Computed values

| compound | space group | method | remark | net spin moment [Bohr magnetons per atom] |
|---|---|---|---|---|
| MoH2F8 | P1 | r²SCAN+rVV10 | - | 0.00 |
| tetragonal RuTaO$_{5}$ | P4/nmm | r²SCAN+rVV10 | the magnetic order is undecided | 0.00 |
| orthorhombic Ca$_{2}$CoO$_{4}$ | Fddd | r2SCAN meta-GGA | - | 0.00 |
| orthorhombic PdTiO$_{2}$ | Pmma | r²SCAN+U | the magnetic order is undecided | 0.07 |
| Sr3SiO5 | P4/ncc | r2SCAN meta-GGA | - | 0.00 |
| triclinic NiBBi | P-1 | r²SCAN+rVV10 | - | 0.00 |
| monoclinic CaZn$_{2}$CoTe$_{4}$ | Cm | r2SCAN meta-GGA | - | 0.00 |
| ZnNiTiO(PO4)2 | Pnma | r²SCAN+U | the magnetic order is undecided | 0.14 |
| rhombohedral BiNbO$_{4}$ | R3 | SCAN | - | 0.00 |
| orthorhombic BaFe$_{2}$S$_{4}$ | Fddd | r2SCAN meta-GGA | - | 0.00 |
| orthorhombic NiRuTaTe$_{2}$ | Pnma | r²SCAN+rVV10 | - | 0.00 |
| monoclinic yttrium gold fluoride YAuF6 | P2_1/c, No. 14 | r2SCAN meta-GGA | - | 0.00 |
| La4Zn5P | P-3m1 | r2SCAN meta-GGA | - | 0.00 |
| orthorhombic PbAlO(BO$_{3}$) | Pnma | r²SCAN+U+rVV10 | - | 0.00 |
| Ni2V2O7 | P21/c | r²SCAN+U | the magnetic order is undecided | 0.00 |
| orthorhombic CoInSn$_{2}$ | Immm | r2SCAN meta-GGA | - | 0.00 |
| orthorhombic K$_{2}$CuMn$_{2}$(SH)S$_{3}$ | Pmc2$_{1}$ | r2SCAN meta-GGA | - | 0.00 |
| CaCdVO3Te | P21 | r2SCAN meta-GGA | the magnetic order is undecided | 0.16 |
| monoclinic B$_{2}$S$_{3}$ | Cm | r2SCAN meta-GGA | - | 0.00 |
| triclinic Bi$_{2}$CoSnO$_{6}$ | P-1 | r²SCAN+U+rVV10 | - | 0.00 |
| HfWRu | I4mm | r2SCAN meta-GGA | - | 0.06 |
| orthorhombic Nb$_{2}$MoZn$_{6}$ | Cmmm | r2SCAN meta-GGA | - | 0.00 |
| WMn3Al4Si4 | C2/m | r2SCAN meta-GGA | the magnetic order is undecided | 0.00 |
| monoclinic Ba$_{9}$B$_{60}$O$_{20}$ | C2 | r2SCAN meta-GGA | - | 0.00 |